* tetragonal V7Al3 (space group I4/m): DFT (r2SCAN) magnetic moment 0.00 μ_B/atom
* cubic TiCo2As (space group Fm-3m): DFT (r2SCAN) magnetic moment 0.70 μ_B/atom
* orthorhombic Lu3Cu3Ga8 (space group Immm): DFT (r2SCAN) magnetic moment 0.00 μ_B/atom
* ScNbO4 (space group C2/m): DFT (r2SCAN) magnetic moment 0.00 μ_B/atom
* orthorhombic LiV2O5 (space group Cmc21): r²SCAN+U+rVV10 (remark: the magnetic order is undecided) magnetic moment 0.12 μ_B/atom
* monoclinic Ba3Se4I2 (space group C2/c): r²SCAN+rVV10 magnetic moment 0.00 μ_B/atom
* tetragonal KCaBi (space group P4/nmm): vdW-DF-cx magnetic moment 0.00 μ_B/atom
* orthorhombic YCo2B6 (space group Cmmm): DFT (PBE) magnetic moment 0.06 μ_B/atom